DFT results

formula	symmetry	case	method	remark	result
stibnite antimony trisulfide	Pnma, orthorhombic	vanadium substituting for Sb (3-fold site), 6.25% V	DFT (LDA)	-	total spin moment per cell 2 μ_B; maximum atom-resolved spin moment 1.985 μ_B
AgCrTe2	R-3m	(10-10) surface, 3.4 Å film	WC	-	theoretical E$_{gap}$ 0.00 eV
NiAu$_5$	-	(100) thin film, about 13 Å thick ({100} on the underlying tetragonal axes)	HSEsol+SOC	-	theoretical E$_{gap}$ 0.00 eV
Al$_5$AsSb$_4$	Imm2, orthorhombic	(100) face, 6.4 Å film	r2SCAN+rVV10	-	VBM depth below vacuum 5.28 eV
Sr$_5$Ta$_3$SbO$_{15}$	P3m1, trigonal	-	DFT-r2SCAN	-	ΔE$_f$ -3.10 eV/atom
MgSiPAs	Cc, monoclinic	-	DFT-PBEsol	-	V/N 21.9 A^3/atom
RhPdBi$_4$	P4/mmm, tetragonal	(101) face, 3.9 Å film	r2SCAN+SOC	doubtful: the k-mesh, or the interpolation on it, may be too coarse	mean density of states in a window of roughly ±0.2 eV centred on E$_F$ 0.446 states/eV per atom
Sn3P4	R-3m	(11-20) surface, 10.2 Å film	PET-MAD-S 1.6 (machine-learned potential)	-	E$_{surf}$ 0.53 J m-2
Cd$_2$Zn$_3$STe$_4$	Cm, monoclinic	neutral point defect v$_{S}$, 40-atom cell, from the pure elements	DFT-r2SCAN	-	defect formation energy 2.50 eV
In4Al4As5Sb3	Cm	neutral Al-on-As antisite (site 3 of 5), 32-atom cell, from the pure elements	DFT-r2SCAN	doubtful	defect formation energy 2.08 eV
magnesium tetraboride	Pnma, orthorhombic	point defect Sc$_{Mg}$, 1 in 8	optB86b-vdW	doubtful: it includes the strain energy of another functional's geometry	substitution energy E$_{sub}$ -0.75 eV
ScZr$_2$In$_3$	Cmmm, orthorhombic	-	DFT-PBEsol	-	mean density of states in a window of roughly ±0.4 eV centred on E$_F$ 0.804 states/eV per atom